Task: estimate the r2SCAN+rVV10 result for O_i near the a-HfO₂/1L-WS₂ interface (0.1 Å into the monolayer WS2 from interface 1, bonded to 1 S at charge 0, bonded to 1 H + 1 Hf at charge -2) (remark: one site in one model; the defect moves or rebonds away from this site; the same calculation in HSE06 missed its lab check).
Answer: transition level above valence band of monolayer WS2 (0/-2) 0.79 eV

Q: What does PBEsol ΔSCF on r2SCAN+rVV10 geometries give for a surface Ir atom (bonded to 9 Ir, and to N of the adsorbate; 1.2 Å below the adsorbate-free surface's top heavy atom) beside reacted SiH2(NMe2)2 (split into C4H12N2Si (on Ir and O), H (on O) and H (on Ir)) on Ir(111) with one fcc-bound O atom per four top-layer Ir atoms (2×2 periodicity) (adsorbed at an areal density of 0.98/nm²) (remark: its lab check passed, but had no case like this; other products may be lower)?
A: The core-level Ir 4f7/2 binding energy (from the Fermi level, calibrated to one measured line) is 60.74 eV and the core-level Ir 4f7/2 binding-energy shift (relative to the substrate's own line) is -0.07 eV.

Task: estimate the optB86b-vdW on r2SCAN geometries result for Ta interstitial migration in TiC (titanium carbide) (space group #225) (remark: not checked against measurements).
Answer: energy of the true interstitial above the lowest form, where it takes a host atom's site 2.80 eV

Q: What does HSE06 give for the P_Si-V_C complex in 4H-SiC (space group #186) (C(k) and Si(k) sites, spin moment 0 μB in the +1 charge state and 1 μB in the 0 charge state, with the +1 state in a metastable geometry) (remark: such values missed their lab check)?
A: The relaxation energy (charge +1, from the geometry of charge 0) is 0.53 eV, the Huang Rhys factor (charge +1, from the geometry of charge 0) is 13, the effective phonon energy (charge +1, along the +1/0 configuration coordinate) is 37 meV, the relaxation energy (charge 0, from the geometry of charge +1) is 0.51 eV, the Huang Rhys factor (charge 0, from the geometry of charge +1) is 11 and the effective phonon energy (charge 0, along the +1/0 configuration coordinate) is 39 meV.

Q: What does r2SCAN+rVV10 on rev-vdW-DF2 geometries give for an ordered monolayer of the phosphonic acid C11H23O3P (R-PO(OH)2 → RPO3H* + ½ H2, R = undec-10-enyl) on pristine (111) facet of Al (Γ = 3.63 molecules nm⁻², 1/cell) (remark: not checked against measurements)?
A: The work function of the uncoated surface is 4.17 eV.

Q: What does harmonic transition-state theory on optB88-vdW//rev-vdW-DF2 give for the reaction cyclo[C(CH₃)(SiI₃)CHCHCHCH]* → cyclo[C(CH₃)(SiI₂)CHCHCHCH]* + I* on Si-terminated ZrSi₂(021) (axes c < a < b) (remark: the same calculation in rev-vdW-DF2 missed its lab check on barriers)?
A: The log10 of the forward rate constant in s⁻¹ (200 °C) is 10.5, the log10 of the forward rate constant in s⁻¹ (300 °C) is 10.9, the log10 of the forward rate constant in s⁻¹ (400 °C) is 11.2, the log10 of the backward rate constant in s⁻¹ (300 °C, per site at unit coverages) is -1.2 and the log10 of the reaction probability per collision from the gas (300 °C) is 0.0.

Q: What does transition-state theory on HSE06-D3(BJ)//r2SCAN+rVV10 give for the reaction GeH3* → GeH2* + H* (decomposition of an adsorbed fragment; the group's H moves to a surface Si atom that is three or more bonds from its site) at the two atoms of one dimer (Si-GeH3 and Ge-H) on Si(001) 2×1 surface without co-adsorbates (2.36 nm² slab cell) (remark: r2SCAN+rVV10 missed its lab check on barriers; a bare dimer is flat rather than buckled in some state; a lower path may exist; a spin crossing wasn't calculated; a structure isn't fully relaxed; may be too high, as neighbouring dimers tilt alike at a saddle)?
A: The log10 of the rate constant of crossing the barrier in s⁻¹ (400 °C) is 6.5, the log10 of the rate constant of crossing the barrier in s⁻¹ (600 °C) is 7.9, the log10 of the rate constant of crossing the barrier in s⁻¹ (800 °C) is 8.8 and the log10 of the rate constant of crossing the barrier in s⁻¹ (1000 °C) is 9.5.

Task: estimate the B2GP-PLYP-D3(BJ)//ωB97X-D3(BJ) result for the gas-phase dissociative electron attachment e⁻ + NbO(OH)(OiPr)2 → NbO(OiPr)2 + OH⁻ (remark: not checked against measurements).
Answer: thermochemical threshold energy at 0 K 3.42 eV

Task: estimate the RPBE on rescaled r2SCAN geometries result for cleavage fracture along a (111) sheet of H_i defects in Rh (space group #225) (8.0 H atoms/nm² (1 per 2 primitive surface cells), charge-neutral supercell, cleaved between atomic layers 2.19 Å apart).
Answer: change in the relaxed work of separation per H atom (its segregation energy from the crystal to the new surface, negative if it embrittles) -0.72 eV and relative change in the relaxed work of separation (from the pure crystal's) -24.6 %

Q: What does r2SCAN on HSE06 geometries give for Ir on Al's site in alpha-Al2O3 (space group R-3c) (charge +3, spin 3/2, about C3 symmetry, nucleus: O with 4 Al at 1.78 to 1.99 Å, 3.79 Å from the atom with the most spin, mean of 3 alike) (remark: in a test radical the isotropic part was over 25% off the all-electron value)?
A: The isotropic ¹⁷O hyperfine coupling a is -1.20 MHz and the axial ¹⁷O hyperfine coupling b (A∥ = a + 2b) is -0.79 MHz.

Task: estimate the RPBE on rescaled rev-vdW-DF2 geometries result for C diffusion toward the bulk at the Al-terminated NiAl(100) surface (1.5 C nm⁻², initial state: lowest-energy site ≤ 2.15 Å deep, final state: lowest-energy site 2.15–4.3 Å deep) (remark: not checked against measurements; a host atom moved far off its site; metastable, as a structure with a displaced host atom lies lower; not the effective barrier, as the route passes a lower minimum that would trap the atom).
Answer: energy of the saddle point relative to the starting site (without zero-point energy) 0.66 eV

Q: What does rev-vdW-DF2 give for Ti(N(CH3)2)Cl2 adsorbed on Si/Ti-terminated Ti5Si3(0001) (remark: the program warned about an electronic state)?
A: The net Bader charge on the adsorbate is -0.47 e, the work function change on adsorption (one adsorbate per 1.44 nm²) is -0.21 eV and the highest harmonic wavenumber of the adsorbate is 3017 cm-1.

Q: What does RPBE give for ZrN (zirconium nitride) (space group #225) (fully relaxed (111)[1̄1̄2] shear deformation) (remark: not checked against measurements; in r2SCAN an instability sets in before the peak)?
A: The engineering shear strain at the peak stress is 21 %.

Q: What does DD-PBE0 on HSE06 geometries give for the La_Hf-Ti_Hf complex in zircon-type HfSiO₄ (charge +1, spin 1, about C1 symmetry, nucleus: Hf with 8 O at 2.04 to 2.29 Å, 8.56 Å from the atom with the most spin)?
A: The net spin on the atom (in its Voronoi cell) is -0.013 electrons.

Q: What does ωB97M-V//ωB97X-D3(BJ) give for the gas-phase silylation Rh(EtCp)(cod) + SiH4 → Rh(SiH3)(cod) + EtCpH (EtCpH: 1-ethylcyclopentadiene, cod: 1,5-cyclooctadiene) (remark: not checked against measurements; part of the path wasn't followed, so the barrier may be higher; a lower saddle may exist)?
A: The transition-state enthalpy at 298 K (relative to the separated reactants, singlet path, step 2 of 2) is 144.7 kJ/mol.

Task: estimate the rev-vdW-DF2 result for the band of the C-C stretch of CH bonded to two C and Mo (mixed with the bend of CH bonded to two C and Mo; bend of CH bonded to two C and two Mo; the 3rd highest in wavenumber of 3 such; one mode per cell) at the reacting site after the step aniline → NHPh* + H* (aniline dissociates at a bond to H) on pristine Mo(110) slab (lateral cell size 1.1 nm²) (remark: the product may have lower forms).
Answer: mean length of the stretching bonds 1.447 Å

Q: What does r2SCAN+rVV10//rev-vdW-DF2 give for the reaction Ni(CH2CHCH2)(Cp)* → Ni(Cp)* + CH2CHCH2* on Ni-terminated δ-Ni2Si(100) (axes b < a < c) precovered with 3.8 Cl per nm² (simulation cell of 1.05 nm² in the surface plane) (remark: the same calculation in rev-vdW-DF2 missed its lab check on clean surfaces' barriers; the barrier may be too high, as the path starts above the reactants' lowest state; the layer rearranges into a higher form than its reference, and a lower one may exist)?
A: The energy of the transition state relative to the gas-phase reactant is -2.08 eV.

Q: What does rev-vdW-DF2 give for the band of the antisymmetric C-H stretch of CH2 bonded to C and Mo (one mode per cell) at the reacting site after the step O-MoCl4* + BEt3 → O-MoEtCl3* + BEt2Cl (earlier: MoCl5 binds at O-H and loses Cl as HCl) on Q³ α-cristobalite SiO₂(101) surface (4.9 SiOH nm⁻²) (lateral cell size 1.6 nm²) (remark: the product may have lower forms)?
A: The mean length of the stretching bonds is 1.097 Å.

Q: What does r2SCAN-D4//ωB97X-D3(BJ) give for the reactant complex of the gas-phase protolysis CoCl2 + H2O2 → Co(OOH)Cl + HCl (quartet) (remark: not checked against measurements)?
A: The enthalpy at 298 K relative to the separated reactants is -72.9 kJ/mol.

Q: What does HSE06 give for a Si dangling bond (backed by three Si, a centre of the Pb family) with added O near the interface of SiO2 on Si0.75Ge0.25(110) strained to Si (0.8 Å into the Si0.75Ge0.25 from interface 2) (remark: one site in one model; the site was built around H, so may be tight; a lower structure may be missing; the passivant also bonds to other atoms; the defect moves or rebonds away from this site; not checked against measurements)?
A: The passivation reaction energy (negative if exothermic) exchanging atoms with O2 molecules (Fermi level at mid-gap of Si0.75Ge0.25) is -3.02 eV and the passivation reaction energy (negative if exothermic) from H2O, releasing H2 (Fermi level at mid-gap of Si0.75Ge0.25) is -0.40 eV.

Task: estimate the PBEsol on HSE06 geometries result for the Li_Al-Hᵢ complex in wurtzite AlN (space group #186) (charge state +1, S = 1, approximately Cs symmetry) (remark: the ground state is unsure).
Answer: net spin on all the Al atoms 0.04 electrons, net spin on all the H atoms 0.01 electrons, net spin on all the Li atoms 0.07 electrons and net spin on all the N atoms 1.89 electrons

Task: estimate the r2SCAN with a full core hole result for an O atom (of a hydroxyl; neighbours In at 2.18 Å (which has 6 O), In at 2.19 Å (6 O); H at 0.970 Å; 0.97 Å from the defect) at interstitial H (charge +1; as a hydroxyl; nearest metals In at 2.7 Å, In at 2.8 Å, Zn at 2.9 Å, Zn at 2.9 Å and Ga at 3.1 Å) in amorphous In-Ga-Zn oxide (In:Ga:Zn = 1:1:2) (1 eV broadening, energy scale calibrated to ZnO's measured peak) (remark: such values missed their lab check; a learned potential made the glass).
Answer: onset of the O K-edge absorption (where the cross-section reaches 0.25 Mb) 532.89 eV, centroid of the O K-edge absorption (over 528 to 548 eV) 539.13 eV, peak energy of the O K-edge absorption (1st of 3 peaks) 534.5 eV, peak energy of the O K-edge absorption (2nd of 3 peaks) 537.7 eV and peak energy of the O K-edge absorption (3rd of 3 peaks) 545.4 eV

Task: estimate the HSE06 on r2SCAN geometries result for a Zn atom (bonded to 3 O; 3.85 Å from the defect) at interstitial H (charge -1; as H on metal; nearest metals Zn at 1.6 Å, In at 1.9 Å, Zn at 2.4 Å, Zn at 3.1 Å and Zn at 3.4 Å) in a-In-Zn-O (cation ratio In:Zn = 1:3) (remark: such values missed their lab check; a learned potential made the glass; usually not the lowest form at this charge).
Answer: quadrupole coupling C_Q of ⁶⁷Zn 45.5 MHz

Task: estimate the LC-ωPBE-D3(BJ)/SMD//B3LYP-D4 result for Si–Sb bond cleavage in SiF₃–SbH₂ (cluster model of Sb-doped Si) by aqueous OH⁻ (3 extra explicit H2O, [etchant] = 1 M, associative pathway) (remark: this method missed its lab check; no saddle was found, so a constrained structure stands in for it).
Answer: Gibbs energy of the first transition state relative to the separated reactants (Si-O forms and H transfer, 25 °C) 35.8 kJ/mol